Formula & Symmetry & System & lab value & Theory & Remark & Result \\
\hline
In2Ga2AsSb2P & Pm & - & - & LDA & doubtful: it includes the strain energy of another functional's geometry & formation energy from the elements -0.12 eV per atom \\
silver gallium selenide & C2 & - & AgGaSe2 (I-42d): cohesive energy = 3.651 eV per atom (mass spectrometry) & AFQMC & - & cohesion energy 3.260 eV per atom \\
vanadium hafnium sulfide (VHfS4) & P-6m2 & - & - & r2SCAN+D3(BJ) & - & density ρ 4.972 g/cm^3; average nearest-neighbor distance ⟨dNN⟩ 2.465 Å; a 3.371 Å; c 12.14 Å; mean bond length between the V site and its 6 nearest neighbours 2.416 Å \\
MgZn5S4Se2 & P3m1 & - & - & r²SCAN & without LO-TO splitting & highest-frequency Γ mode without LO–TO splitting 374 1/cm \\
tantalum vanadium molybdenum oxide (TaV2MoO6) & R3 & under an applied pressure of 5 GPa & - & r2SCAN+rVV10 & doubtful & volume 10.6 Å^3/atom \\
K2InH5 & P4/mmm & - & - & LDA & doubtful: the gap is so narrow that the bands may be inverted & reciprocal of the direction-averaged inverse hole effective mass 0.400 m_0 \\
Ge2N2O & Cmc2_1 & - & Ge2N2O (phase not stated): refractive index = 1.8 (film, GeO2 layer nitrided by long ammonia anneal) & AM05 & - & ε∞ (isotropic average) 3.978; n∞ (orientational average) 1.994 \\
cesium potassium bromide (CsK2Br3) & Immm & - & - & GW (G0W0@HSE06) & - & computed bandgap 7.18 eV \\
Pb8S3SeTe4 & R-3m & - & - & GGA-PBEsol & - & elastic Debye temperature θD 200.6 K \\
Mg2Cd2Zn2Se3S3 & P1 & - & - & LDA & - & formation energy from the elements -0.91 eV per atom \\
lanthanum copper oxide (LaCuO3) & R-3c & uniaxial [11-20] strain of +2.4%, laterally clamped & - & r²SCAN & - & average nearest-neighbor distance ⟨dNN⟩ 2.061 Å; shortest bond length from La to its first coordination sphere 2.473 Å; maximum distance from La to its first-shell neighbors 2.788 Å \\
indium tantalate & Cmmm & - & - & LDA & - & ε∞ (isotropic average) 5.085; n∞ (orientational average) 2.255 \\
Sn2SiGe2 & R3m & - & - & optB88-vdW & - & computed bandgap 0.00 eV \\
titanium osmium silicide (TiOs2Si) & Fm-3m & - & - & HISS & without LO-TO splitting & highest-frequency Γ mode without LO–TO splitting 332 1/cm \\
intermetallic Mg2PdAuAl & C2/c & - & - & HSE06 & - & computed bandgap 0.00 eV \\
gold zinc germanide (AuZnGe) & F-43m & - & - & vdW-DF3-opt1 & without LO-TO splitting & highest-frequency Γ mode without LO–TO splitting 152 1/cm \\